First-principles data

compound & symmetry & system & functional & result \\
\hline
Ba$_{2}$TaS$_{2}$Se$_{2}$ & I4/mmm, tetragonal & - & DFT (PBEsol) & D(E) averaged from about 0.2 eV below to about 0.2 eV above E$_{F}$ 0.473 states/eV per atom; G$_{Hill}$ 32.22 GPa; Young's modulus (Voigt–Reuss–Hill average) 83.14 GPa; C$_{11}$ 151.1 GPa; C$_{12}$ 41.34 GPa; C$_{13}$ 27.73 GPa \\
MgYAuAg & - & (110) film, about 7 Å thick, with Hg for the outermost Ag & DFT (LDA) & D(E) averaged from about 0.2 eV below to about 0.2 eV above E$_{F}$ 0.728 states/eV per atom \\
Ti$_{6}$N$_{5}$ & C2/m, monoclinic & (1 1 0) surface plane, 8.5 Å thick layer & DFT (PBEsol) & D(E) averaged from about 0.2 eV below to about 0.2 eV above E$_{F}$ 0.542 states/eV per atom \\
LaCu$_{2}$GaGe & P4/nmm, tetragonal & - & DFT (r2SCAN) & D(E) averaged from about 0.2 eV below to about 0.2 eV above E$_{F}$ 0.400 states/eV per atom \\